First-principles data

According to DD-PBE0 on HSE06 geometries, a Cu dopant on a Ga site (Cu_Ga) in hexagonal gallium nitride (charge -1, spin 1/2, about Cs symmetry, nucleus: N with 3 Ga at 1.92 Å and 1 Cu at 1.96 Å, 1.96 Å from the atom with the most spin) has an isotropic hyperfine parameter A_iso of ¹⁴N of 26.3 MHz, a ¹⁴N dipolar HFCC A_dip (A∥ = A_iso + 2A_dip) of 8.20 MHz, a ¹⁴N quadrupole coupling constant e²qQ/h of 0.33 MHz and an atomic spin population (Voronoi partitioning) of 0.163 electrons.